DFT results

r²SCAN gives a Zn atom (bonded to 4 O at 1.92 to 2.07 Å) in amorphous In-Zn oxide (In:Zn = 1:5) (defect-free, quenched sample 4) (remark: such values missed their lab check; a learned potential made the glass) a quadrupole coupling C_Q of ⁶⁷Zn of 16.3 MHz and a field-gradient asymmetry η of 0.35.
r²SCAN gives a Zn atom (bonded to 4 O; 2.57 Å from the defect) at an O vacancy (charge +2; the missing O was bonded to 4 Zn; nearest metals Zn at 2.3 Å, Zn at 2.4 Å, Zn at 2.6 Å, Zn at 3.3 Å and Zn at 3.4 Å) in non-crystalline Ga-Zn oxide of metal composition Ga:Zn = 1:5 (remark: such values missed their lab check; a learned potential made the glass) a quadrupole coupling C_Q of ⁶⁷Zn of 35.1 MHz and a field-gradient asymmetry η of 0.49.
LAK on r²SCAN geometries gives a Zn atom (bonded to 4 O; 3.07 Å from the defect) at interstitial H (charge -1; as H on metal; nearest metals Zn at 1.6 Å, Zn at 1.8 Å, Ga at 2.5 Å, Zn at 3.1 Å and Zn at 3.3 Å) in amorphous In-Ga-Zn oxide (In:Ga:Zn = 1:3:6) (remark: such values missed their lab check; a learned potential made the glass; usually not the lowest form at this charge) a quadrupole coupling C_Q of ⁶⁷Zn of 24.1 MHz.
LAK on r²SCAN geometries predicts that a Zn atom (bonded to 4 O; 3.72 Å from the defect) at interstitial H (charge -1; as H on metal; nearest metals Zn at 1.7 Å, Zn at 1.7 Å, Zn at 2.6 Å, Ga at 2.7 Å and Zn at 2.7 Å) in non-crystalline Ga-Zn oxide of metal composition Ga:Zn = 1:2 (remark: such values missed their lab check; a learned potential made the glass; usually not the lowest form at this charge) has a quadrupole coupling C_Q of ⁶⁷Zn of 18.4 MHz.